compound	system	functional	remark	result
3-layer WS2 with AbA BcB AbA stacking	bottom-up stacking notation, uppercase anions	rev-vdW-DF2	not checked against measurements; this method probably binds layers somewhat too strongly	binding energy per interface between layers 22.44 meV Å⁻²
van der Waals stack of 5 MoS2 monolayers in AbA-BcB-AbA-CaC-AcA registry	bottom-up stacking notation, uppercase anions	rev-vdW-DF2	not checked against measurements; this method probably binds layers somewhat too strongly	binding energy per interface between layers 22.69 meV Å⁻²
a 5-layer stack of BN in Ab Bc Ca Ac Ca stacking	sites lettered from the bottom, anions in capitals	rev-vdW-DF2	not checked against measurements; this method probably binds layers somewhat too strongly	binding energy per interface between layers 21.23 meV Å⁻²
antiparallel heterobilayer of MgCl2 (top) and GaS (bottom) under the AbbA BaC → AbbA CbA sliding transition	atomic planes listed from the bottom, A/B/C for anions, layers strained to share one in-plane unit cell	rev-vdW-DF2	not checked against measurements; this method probably binds layers somewhat too strongly	interlayer binding energy (in AbbA CbA stacking) 13.60 meV/Å²; ΔE_slide from AbbA CbA stacking 10.71 meV per unit cell; sliding barrier per area (out of AbbA CbA stacking) 0.948 meV/Å²; barrier to interlayer sliding from the AbbA BaC stacking order 10.16 meV per unit cell
WSe2, 6 layers, AbA CaC AbA BcB CaC AbA stacking	bottom-up stacking notation, uppercase anions	optB86b-vdW	not checked against measurements; sensitive to the choice of valence shells	binding energy per interface between layers 24.85 meV Å⁻²
bilayer of α-In2Se3-type Ga2Te3 (fourfold side down) sliding from AbBcA BcCaB to AbBcA CaAbC stacking	bottom-up stacking notation, uppercase anions	rev-vdW-DF2	not checked against measurements; rough, as the gap is nearly or fully closed; a layer's own planes slip at some shifts, so it may keep its form only by symmetry; sensitive to the choice of valence shells	interlayer binding energy (in AbBcA BcCaB stacking) 19.51 meV/Å²